First-principles data

When one impact of a neutral 50 eV Ar atom on rearranged form of amorphous Si3N4 with NH2 and NH (incident at 75° from the normal, on a line that passes 0.93 Å from H 0.8 Å below the top and 1.55 Å from N 1.4 Å below the top, slab at 0 K) is calculated with r2SCAN molecular dynamics (remark: not checked against measurements; one trajectory, not a mean; a learned potential made the glass), the Ar kinetic energy after reflection is 41.56 eV, the E_out/E_in for reflected Ar is 83.1 %, the angle of emergence of the backscattered Ar from the normal is 80 deg and the angle through which the reflected Ar projectile is deflected from its original direction is 25 deg.
When one impact of a neutral 25 eV Ar atom on fluorinated monoclinic HfO2(-111), with 18.3 F per nm², after adding 3.1 HF per nm² (normal incidence at 0 K, aimed 0.1 Å off the highest Hf, the path missing an F 1.7 Å above the top by 0.82 Å and a top-level Hf by 0.10 Å) is calculated with r2SCAN molecular dynamics (remark: not checked against measurements; the total energy wasn't well conserved; one trajectory, not a mean), the Ar kinetic energy after reflection is 5.48 eV and the E_out/E_in for reflected Ar is 21.9 %.